DFT results

Ag (001)–TeO2 (100) (paratellurite type) interface; r2SCAN+rVV10 (remark: this method failed a lab check: a work of adhesion's change between two substrates); W_sep: 0.470 J/m²; interfacial work of adhesion (bounded above by 2γ of the metal): 0.465 J/m²; θc: 130 deg
Pt3Fe/Al2O3 gate stack; r2SCAN with HSE06 band edges (remark: a learned potential made the glass; doubtful); Schottky barrier Φp: 3.24 eV
tetragonal BaHfN2 (001)/chalcopyrite MgGeP2 (001); r2SCAN+rVV10; shortest interatomic distance across the interface: 1.72 Å
cubic InAs (110)/matlockite-type PbBrF (001) interface; r2SCAN+rVV10 with HSE06 band edges; valence band discontinuity ΔEv (positive if higher in InAs): 2.37 eV; conduction band discontinuity ΔEc (positive if higher in InAs): -0.600 eV